Formula	Case	Method	Remark	Result
reaction Ru(dmpd)2* → Ru(dmpd)* + dmpd* on Ru(10-15) precovered with 5.9 NH per nm²	1.69 nm² cell, dmpd: 2,4-dimethylpentadienyl	RPBE//rev-vdW-DF2	the layer rearranges into a higher form than its reference, and a lower one may exist; the search may have missed a lower arrangement of the layer; DFT didn't follow the whole path; the reactant is unbound in this method, so this means little; the top lies below the separated reactants or products	activation energy from the adsorbed reactant -0.08 eV
surface reaction NH(ads) → H(ads) + N(ads) on Al-terminated Ni2Al3(10-11)	-	RPBE//rev-vdW-DF2	-	activation energy from the adsorbed reactant 1.43 eV
reaction IrO(Cp)* → Ir(Cp)* + O* on Ir(100)	-	RPBE//rev-vdW-DF2	an adsorbate's ring lies on the surface, and has nearly left its metal	activation energy from the adsorbed reactant 0.84 eV
fluorine transfer to the surface (TiF4* → TiF3* + F*) on Si-terminated C54-TiSi2(111) with an initial H adatom density of 17.6 nm⁻²	slab cell with a surface area of 1.36 nm²	rev-vdW-DF2	this method missed its lab check on clean surfaces' barriers; the surface itself rearranges; the layer has a lower arrangement that the search missed; the layer rearranges into a higher form than its reference, and a lower one may exist; the search may have missed a lower arrangement of the layer; may include a further rebuilding of the surface	activation energy from the adsorbed reactant 0.92 eV
reaction Hf(MeCp)N* → HfN* + (MeCp)* on Hf/N-terminated HfN(100)	-	RPBE//rev-vdW-DF2	DFT didn't follow the whole path	activation energy from the adsorbed reactant 1.30 eV
the reaction CHC* → C2* + H* on Sc/Si-terminated ScSi(010) (axes c < a < b)	-	RPBE//rev-vdW-DF2	-	activation energy from the adsorbed reactant 0.98 eV
reaction Ta((CH3)3CN)(N(CH3)2)2* → Ta((CH3)3CN)(N(CH3)2)* + N(CH3)2* on N-terminated ε-TaN(10-11)	-	RPBE//rev-vdW-DF2	-	activation energy from the adsorbed reactant 0.65 eV
reaction Co(tmeda)* → Co(CH3N(CH3)CH2CHN(CH3)CH3)* + H* on Co/Si-terminated CoSi2(110)	tmeda: tetramethylethylenediamine	r2SCAN+rVV10//rev-vdW-DF2	the same calculation in rev-vdW-DF2 missed its lab check	activation energy from the adsorbed reactant 0.80 eV
AlClI2* → AlClI* + I* on Al/Cu-terminated θ-CuAl2(101)	-	optB88-vdW//rev-vdW-DF2	the same calculation in rev-vdW-DF2 missed its lab check	activation energy from the adsorbed reactant 0.00 eV; Ea,app (from the gas-phase reactant) -1.89 eV
the reaction HCOOH* → CHOH* + O* on Mo(110) precovered with 2.3 (EtCp) per nm²	1.75 nm² cell	RPBE//rev-vdW-DF2	-	activation energy from the adsorbed reactant 0.66 eV; reverse reaction barrier with respect to separately adsorbed products 1.15 eV
SiH2I2* → SiH2I* + I* over Ni-terminated δ-Ni2Si(100) (axes b < a < c) in the presence of 5.7 Cl per nm²	slab cell with a surface area of 1.05 nm²	RPBE//rev-vdW-DF2	an adsorbed state may be short-lived; it may split as it lands	activation energy from the adsorbed reactant 0.46 eV
H2(ads) → 2 H(ads) on Al/Ir-terminated IrAl(110), N(CH3)2 precoverage 2.9 nm⁻²	slab cell with a surface area of 1.02 nm²	RPBE//rev-vdW-DF2	the saddle is mainly another motion than the bond's breaking	activation energy from the adsorbed reactant 0.33 eV; reverse reaction barrier with respect to separately adsorbed products 1.57 eV; Ea,app (from the gas-phase reactant) 0.33 eV